Computed values

crystal  functional  remark  result
gas-phase reaction Nb2F10 → 2 NbF5  ωB97M-V//PBE0-D3(BJ)  not checked against measurements  Δ_dissH(298 K) 93.3 kJ mol⁻¹
gas-phase reaction [InCl2Br]2 → 2 InCl2Br  PBE0-D3(BJ)  -  298 K dissociation enthalpy 120.2 kJ mol⁻¹; reaction entropy at a temperature of 298 K and a pressure of 1 bar 183 J/(mol K)